Simulation summary

| Crystal | Space group | Functional | Average distance from Ti to its 8 nearest neighbors [Å] |
|---|---|---|---|
| Rh2CoNiTi3Al | Amm2 | DFT (PBEsol) | 2.604 |